formula	space group	theory	remark	formation energy from the elements [eV atom⁻¹]
monoclinic Pb4SSe3	P21/m, #11	PET-OMAD-S (machine-learned potential)	-	-0.53
tetragonal MgHg2Zn2Te5	I-4m2, #119	DFT (PBEsol)	-	-0.36
triclinic V9Te5Se3	P1, #1	hybrid DFT (HSE06)	doubtful: it includes the strain energy of another functional's geometry	-0.56
orthorhombic Cs2RuF2IBr3	Fmm2, #42	hybrid DFT (HSE06)	-	-1.60